Calculated properties

gallium zinc oxide (amorphous, 1 Ga per 2 Zn), O atom (bonded to 1 Ga and 3 Zn at 1.88 to 2.04 Å), defect-free, melt-quenched sample 6 by LAK on r2SCAN geometries (remark: such values missed their lab check; a learned potential made the glass) → C_Q(¹⁷O) -2.68 MHz
amorphous indium gallium zinc oxide with an atomic ratio of In:Ga:Zn = 1:1:2, O atom (bonded to 2 In and 1 Ga; 3.78 Å from the defect) at an O vacancy holding two H (charge 0; as two H on metals; the missing O was bonded to 2 In and 2 Zn; nearest metals Zn at 1.8 Å, In at 2.2 Å, In at 2.4 Å, Zn at 2.6 Å and Ga at 3.3 Å) by LAK on r2SCAN geometries (remark: such values missed their lab check; a learned potential made the glass; the sign means little, as η is near 1) → C_Q(¹⁷O) 3.75 MHz
indium gallium oxide (amorphous, 1 In per 2 Ga), O atom (bonded to 1 In and 2 Ga; 1.83 Å from the defect) at an O vacancy holding two H (charge +2; as one H on metal and a hydroxyl; the missing O was bonded to 3 Ga; nearest metals Ga at 2.0 Å, Ga at 2.1 Å, Ga at 2.3 Å, Ga at 2.8 Å and Ga at 3.1 Å) by LAK on r2SCAN geometries (remark: such values missed their lab check; a learned potential made the glass) → C_Q(¹⁷O) -4.12 MHz
indium gallium oxide (amorphous, 2 In per 1 Ga), O atom (bonded to 1 In and 2 Ga; 2.70 Å from the defect) at an O vacancy holding two H (charge 0; as two H on metals; the missing O was bonded to 2 In and 2 Ga; nearest metals In at 1.9 Å, Ga at 2.1 Å, In at 2.1 Å, Ga at 2.9 Å and Ga at 3.4 Å) by LAK on r2SCAN geometries (remark: such values missed their lab check; a learned potential made the glass; includes a lasting rearrangement of the glass) → C_Q(¹⁷O) -4.39 MHz
amorphous indium gallium zinc oxide with an atomic ratio of In:Ga:Zn = 3:2:1, O atom (bonded to 2 In, 1 Ga and 1 Zn at 1.86 to 2.40 Å), defect-free, melt-quenched sample 4 by LAK on r2SCAN geometries (remark: such values missed their lab check; a learned potential made the glass) → C_Q(¹⁷O) 3.60 MHz
amorphous indium gallium zinc oxide with an atomic ratio of In:Ga:Zn = 1:2:1, O atom (bonded to 1 In, 1 Ga and 1 Zn at 1.78 to 2.02 Å), defect-free, melt-quenched sample 6 by r2SCAN with semicore states (remark: such values missed their lab check; a learned potential made the glass) → C_Q(¹⁷O) 6.10 MHz
indium gallium oxide (amorphous, 3 In per 1 Ga), O atom (bonded to 3 Ga; 3.08 Å from the defect) at an O vacancy (charge 0; the missing O was bonded to 3 In and 1 Ga; nearest metals In at 1.7 Å, In at 2.0 Å, Ga at 2.4 Å, In at 2.7 Å and In at 3.6 Å) by r²SCAN (remark: such values missed their lab check; a learned potential made the glass) → C_Q(¹⁷O) 4.91 MHz, EFG tensor asymmetry 0.12
amorphous In-Zn oxide (In:Zn = 2:1), O atom (bonded to 4 Zn; 2.73 Å from the defect) at interstitial H (charge -1; as H on metal; nearest metals Zn at 1.6 Å, Zn at 2.2 Å, Zn at 2.7 Å, In at 2.8 Å and Zn at 3.0 Å) by r²SCAN (remark: such values missed their lab check; a learned potential made the glass; usually not the lowest form at this charge; includes a lasting rearrangement of the glass; the sign means little, as η is near 1) → C_Q(¹⁷O) 1.62 MHz, EFG tensor asymmetry 0.99
amorphous indium gallium zinc oxide with an atomic ratio of In:Ga:Zn = 1:1:4, O atom (bonded to 2 Ga and 1 Zn; 2.80 Å from the defect) at an O vacancy holding one H (charge +1; as H on metal; the missing O was bonded to 1 In, 1 Ga and 2 Zn; nearest metals Ga at 1.8 Å, Zn at 2.0 Å, In at 2.5 Å, Zn at 2.6 Å and Ga at 3.2 Å) by HSE06 on r2SCAN geometries (remark: such values missed their lab check; a learned potential made the glass; the sign means little, as η is near 1) → C_Q(¹⁷O) 4.09 MHz
amorphous indium gallium zinc oxide with an atomic ratio of In:Ga:Zn = 2:1:3, O atom (bonded to 2 In and 2 Zn at 1.92 to 2.41 Å), defect-free, melt-quenched sample 3 by r2SCAN with semicore states (remark: such values missed their lab check; a learned potential made the glass) → C_Q(¹⁷O) -4.08 MHz
amorphous indium gallium zinc oxide with an atomic ratio of In:Ga:Zn = 2:3:1, O atom (bonded to 2 Ga and 1 Zn at 1.85 to 1.98 Å), defect-free, melt-quenched sample 4 by r2SCAN with semicore states (remark: such values missed their lab check; a learned potential made the glass) → C_Q(¹⁷O) 5.73 MHz
amorphous indium gallium zinc oxide with an atomic ratio of In:Ga:Zn = 5:1:3, O atom (bonded to 3 In and 1 Zn; 2.76 Å from the defect) at an O vacancy holding one H (charge -1; as H on metal; the missing O was bonded to 2 In and 2 Zn; nearest metals Zn at 1.7 Å, Zn at 2.0 Å, In at 2.3 Å, In at 2.4 Å and Ga at 3.5 Å) by HSE06 on r2SCAN geometries (remark: such values missed their lab check; a learned potential made the glass; it may ionize in a larger cell; metals trap two of the electrons, and in HSE06 such forms are almost never as stable as charge +1) → C_Q(¹⁷O) 5.73 MHz
amorphous indium gallium zinc oxide with an atomic ratio of In:Ga:Zn = 4:2:3, O atom (bonded to 4 In; 3.80 Å from the defect) at an O vacancy with one H 3.5 Å away (charge -1; as H on metal; the missing O was bonded to 3 In and 1 Zn; the metals nearest to the vacant site are In at 1.9 Å, In at 2.2 Å, In at 2.2 Å, In at 2.4 Å and Zn at 2.9 Å) by r²SCAN (remark: such values missed their lab check; a learned potential made the glass; it may ionize in a larger cell; metals trap two of the electrons, and in HSE06 such forms are almost never as stable as charge +1) → C_Q(¹⁷O) 1.76 MHz, EFG tensor asymmetry 0.36
amorphous In-Ga-Zn oxide (In:Ga:Zn = 1:3:2), O atom (bonded to 2 Ga and 1 Zn; 3.64 Å from the defect) at an O vacancy with one H 2.2 Å away (charge -1; as H on metal; the missing O was bonded to 3 Ga; the metals nearest to the vacant site are Ga at 1.6 Å, Ga at 1.6 Å, Ga at 2.5 Å, Ga at 3.2 Å and Ga at 3.3 Å) by LAK on r2SCAN geometries (remark: such values missed their lab check; a learned potential made the glass; metals trap two of the electrons, and in HSE06 such forms are almost never as stable as charge +1) → C_Q(¹⁷O) 4.98 MHz
gallium zinc oxide (amorphous, 2 Ga per 1 Zn), O atom (bonded to 1 Ga and 2 Zn; 2.50 Å from the defect) at an O vacancy holding two H (charge 0; as two H on metals; the missing O was bonded to 2 Ga and 2 Zn; nearest metals Ga at 2.2 Å, Ga at 2.4 Å, Zn at 2.5 Å, Zn at 2.6 Å and Ga at 3.6 Å) by r²SCAN (remark: such values missed their lab check; a learned potential made the glass) → C_Q(¹⁷O) 5.31 MHz, EFG tensor asymmetry 0.82
amorphous InGaZnO4, O atom (bonded to 1 In, 1 Ga and 2 Zn; to 1 In, 1 Ga and 1 Zn without the defect; 3.24 Å from the defect) at an O vacancy with one H 2.1 Å away (charge -1; as H on metal; the missing O was bonded to 1 Ga and 2 Zn; the metals nearest to the vacant site are Zn at 1.4 Å, Ga at 1.6 Å, Zn at 2.8 Å, Zn at 3.4 Å and Zn at 3.6 Å) by LAK on r2SCAN geometries (remark: such values missed their lab check; a learned potential made the glass; metals trap two of the electrons, and in HSE06 such forms are almost never as stable as charge +1) → C_Q(¹⁷O) -2.36 MHz